DFT results

- Ru_Pt defect in a free-standing 1T-PtS2 monolayer: r2SCAN+rVV10 (remark: such values missed their lab check) transition level above valence band (+1/0) 0.08 eV, transition level below conduction band (+1/0) 1.98 eV, transition level relative to the vacuum level (+1/0) -6.60 eV, transition level above valence band (0/-1) 1.28 eV, transition level below conduction band (0/-1) 0.79 eV, transition level relative to the vacuum level (0/-1) -5.40 eV
- rutile (titanium dioxide), Pt at the Ti position (PtTi): DD-RSH-CAM (remark: spin-orbit coupling matters here, and is left out; less sure for a partly filled d or f shell) transition level above valence band (0/-1) 3.14 eV, transition level below conduction band (0/-1) 0.93 eV, transition level above valence band (-1/-2) 3.57 eV, transition level below conduction band (-1/-2) 0.50 eV
- Ru interstitial in a-MgSiO3, mean over cells' lowest sites: PBEsol on r2SCAN geometries (remark: not checked against measurements; a learned potential made the glass; inside a band) transition level above valence band (+4/+3) -0.07 eV
- beta-Si3N4 [P63/m], P on Si's site, net spin 1 μB at charge -2 and 0 μB at charge -3: DD-r2SCAN (remark: it has rearranged away from the named sites; one charge is never the lowest (negative U)) transition level above valence band (-2/-3) 5.32 eV, transition level below conduction band (-2/-3) 1.63 eV
- CH3 on S's site in free-standing monolayer 2H-WS2: HSE06 (remark: the same atoms are lower as another defect; such values missed their lab check) transition level above valence band (+1/0) 1.26 eV, transition level below conduction band (+1/0) 1.10 eV, transition level relative to the vacuum level (+1/0) -4.85 eV, transition level above valence band (0/-1) 2.15 eV, transition level below conduction band (0/-1) 0.21 eV, transition level relative to the vacuum level (0/-1) -3.96 eV
- disilicon dinitride oxide [Cmc21, no. 36], N vacancy (VN), net spin 1 μB at charge 0 and 0 μB at charge -1: HISS (remark: the same atoms are lower as another defect; this method missed its lab check) transition level above valence band (0/-1) 4.20 eV, transition level below conduction band (0/-1) 3.23 eV
- Ru on W's site in free-standing monolayer 2H-WSe2: HSE06 (remark: such values missed their lab check) transition level above valence band (0/-1) 1.82 eV, transition level below conduction band (0/-1) 0.26 eV, transition level relative to the vacuum level (0/-1) -3.65 eV
- Rh interstitial in a-Si3N4, mean over cells' lowest sites: r2SCAN+rVV10 on r2SCAN geometries (remark: not checked against measurements; a learned potential made the glass; the guest binds to a flaw of the glass in some cells) transition level above valence band (+2/+1) 0.11 eV, transition level above valence band (+1/0) 1.29 eV, transition level above valence band (0/-1) 1.55 eV
- zinc-blende ZnSe [F-43m], P on Se's site: DD-RSH-CAM (remark: a lower state may be missing; a charge may not be stable; this method missed its lab check) transition level above valence band (+1/0) 0.11 eV, transition level below conduction band (+1/0) 2.97 eV
- Cu on S's site in free-standing monolayer 2H-MoS2: dielectric-dependent range-separated hybrid r2SCAN (remark: such values missed their lab check) transition level above valence band (+1/0) 1.04 eV, transition level below conduction band (+1/0) 1.71 eV, transition level relative to the vacuum level (+1/0) -5.62 eV, transition level above valence band (0/-1) 2.02 eV, transition level below conduction band (0/-1) 0.73 eV, transition level relative to the vacuum level (0/-1) -4.64 eV
- ordered Ge0.25Si0.75 [P-4m2, no. 115], Ga at the Si position (GaSi), an ordered alloy, on the 2g site with 2 Si + 2 Ge neighbours at a mean 2.38 Å: HSE06 (remark: may be too deep; this method missed its lab check) transition level above valence band (0/-1) 0.22 eV, transition level below conduction band (0/-1) 0.71 eV
- wurtzite aluminum nitride, Au at the Al position (AuAl): G0W0@r2SCAN + r2SCAN relaxation energies (remark: spin-orbit coupling matters here, and is left out; less sure for a partly filled d or f shell; the host's gap may be too narrow; not converged with the cell's size; not checked against measurements) transition level above valence band (-1/-2) 3.14 eV
- an adatom of Bi on free-standing monolayer 2H-MoSe2: r2SCAN+rVV10 (remark: such values missed their lab check) transition level above valence band (+1/0) 0.31 eV, transition level below conduction band (+1/0) 1.26 eV, transition level relative to the vacuum level (+1/0) -5.27 eV, transition level above valence band (0/-1) 1.95 eV, transition level below conduction band (0/-1) -0.38 eV, transition level relative to the vacuum level (0/-1) -3.63 eV
- rutile magnesium fluoride [P42/mnm, no. 136], H interstitial (H_i): HSE06 (remark: the host's gap may be too narrow) transition level above valence band (+1/-1) 6.78 eV, transition level below conduction band (+1/-1) 2.69 eV
- α-alumina, Mo at the Al position (MoAl), in its lowest form at each charge: r2SCAN (remark: not checked against measurements) transition level above valence band (0/-1) 5.98 eV, pressure coefficient of the transition level's height above the valence band (0/-1) 11 meV/GPa, pressure coefficient of the transition level's depth below the conduction band (0/-1) 39 meV/GPa
- cubic yttrium oxide [Ia-3, no. 206], C at the O position (CO): DD-RSH-CAM (remark: the host's gap may be too wide) transition level above valence band (-1/-2) 5.29 eV, transition level below conduction band (-1/-2) 1.79 eV
- InGaZnO4 [P2/m], Pt on Ga's site, with its cations ordered, in its lowest form at each charge: r2SCAN (remark: not checked against measurements) transition level above valence band (+1/0) 0.54 eV, pressure coefficient of the transition level's height above the valence band (+1/0) -8 meV/GPa, pressure coefficient of the transition level's depth below the conduction band (+1/0) 28 meV/GPa
- 4H-SiC [P63mc], O on C's site, on the quasi-cubic site of C, net spin 1 μB at charge +1 and 0 μB at charge 0, in a metastable form at charge +1: HSE06 transition level above valence band (+1/0) 2.30 eV, transition level below conduction band (+1/0) 0.84 eV
- PZT 50/50 [R3m, no. 160], Al interstitial (Al_i): DD-RSH-CAM (remark: a lower state may be missing; this method missed its lab check) transition level above valence band (+3/+2) 3.28 eV, transition level below conduction band (+3/+2) 1.10 eV
- low quartz (silica), Ag interstitial (Ag_i), net spin 0 μB at charge +1 and 1 μB at charge 0: HISS (remark: one charge is never the lowest (negative U); this method missed its lab check) transition level above valence band (+1/0) 7.15 eV, transition level below conduction band (+1/0) 1.82 eV
- diamond (carbon), Li at a substitutional site (LiC), in its lowest form at each charge: DD-r2SCAN (remark: the spin is unsure) transition level above valence band (0/-1) 2.56 eV, pressure coefficient of the transition level's height above the valence band (0/-1) -1 meV/GPa, pressure coefficient of the transition level's depth below the conduction band (0/-1) 6 meV/GPa
- diamond cubic silicon [Fd-3m, no. 227], S at a substitutional site (SSi), in its lowest form at each charge: HSE06 transition level above valence band (+1/0) 0.89 eV, pressure coefficient of the transition level's height above the valence band (+1/0) -7 meV/GPa, pressure coefficient of the transition level's depth below the conduction band (+1/0) -11 meV/GPa; vs experiment: Si (Fd-3m): defect level below the conduction band = 0.11 eV (for S, donor)
- monoclinic hafnium oxide, H interstitial (H_i), net spin 1 μB at charge 0 and 0 μB at charge -1: r2SCAN (remark: one charge is never the lowest (negative U); this method missed its lab check) transition level above valence band (0/-1) 1.99 eV, transition level below conduction band (0/-1) 2.60 eV
- zinc-blende ZnS [F-43m], vacancy of S, in its lowest form at each charge: DD-r2SCAN (remark: not checked against measurements) transition level above valence band (0/-1) 3.31 eV, pressure coefficient of the transition level's height above the valence band (0/-1) -30 meV/GPa, pressure coefficient of the transition level's depth below the conduction band (0/-1) 92 meV/GPa
- monoclinic gallium oxide, As at the O position (AsO), on the O site with 4 Ga neighbours at a mean 2.01 Å, net spin 1 μB at charge +4 and 0 μB at charge +3: r2SCAN (remark: it has rearranged away from the named sites; one charge is never the lowest (negative U); an unsure charge correction; this method missed its lab check) transition level above valence band (+4/+3) 1.01 eV, transition level below conduction band (+4/+3) 2.01 eV
- nitrogen-on-oxygen substitutional defect in amorphous indium-gallium-zinc oxide (In:Ga:Zn molar ratio of 10:1:1), at an O site originally bonded to In at 2.01 Å, In at 2.12 Å, In at 2.14 Å: r2SCAN (remark: a learned potential made the glass; not checked against measurements, and a related check on crystals missed; one site in one model) transition level above valence band (+1/-1) 0.78 eV
- periclase (magnesium oxide), Co at the Mg position (CoMg): HSE06 (remark: less sure for a partly filled d or f shell; the host's gap may be too narrow; this method missed its lab check) transition level above valence band (+2/+1) 0.34 eV, transition level below conduction band (+2/+1) 6.20 eV, transition level above valence band (+1/0) 1.69 eV, transition level below conduction band (+1/0) 4.84 eV, transition level above valence band (0/-1) 5.10 eV, transition level below conduction band (0/-1) 1.44 eV
- monoclinic zirconia [P21/c, no. 14], W at the Zr position (WZr), in its lowest form at each charge: HSE06 (remark: not checked against measurements) transition level above valence band (+1/0) 3.54 eV, pressure coefficient of the transition level's height above the valence band (+1/0) 8 meV/GPa, pressure coefficient of the transition level's depth below the conduction band (+1/0) -12 meV/GPa
- h-boron nitride, Mo interstitial (Mo_i): r2SCAN+rVV10 with HSE06 band edges (remark: a lower state may be missing; less sure for a partly filled d or f shell; an unsure finite-size correction; the host's gap may be too narrow) transition level above valence band (+2/+1) 1.13 eV, transition level below conduction band (+2/+1) 4.38 eV
- wurtzite gallium nitride, As at the N position (AsN), net spin 1 μB at charge +1 and 0 μB at charge 0: HSE06 transition level above valence band (+1/0) 0.41 eV, transition level below conduction band (+1/0) 2.80 eV; vs experiment: GaN (P63mc): defect level above the valence band = 0.6 eV (for As, donor-like state, approximate value)
- S adatom on freestanding monolayer 1T-HfS2: dielectric-dependent range-separated hybrid r2SCAN (remark: such values missed their lab check) transition level above valence band (+2/0) 0.58 eV, transition level below conduction band (+2/0) 2.47 eV, transition level relative to the vacuum level (+2/0) -6.91 eV, transition level above valence band (0/-2) 2.52 eV, transition level below conduction band (0/-2) 0.53 eV, transition level relative to the vacuum level (0/-2) -4.97 eV
- ruthenium interstitial in hydrogenated SiCN glass, 39 at.% hydrogen, mean over cells' lowest sites: PBEsol on r2SCAN geometries (remark: not checked against measurements; the glass is a bond-switching model; charge or spin leaves the guest in some cells; an electronic state is unsure; inside a band) transition level above valence band (+3/+2) -1.24 eV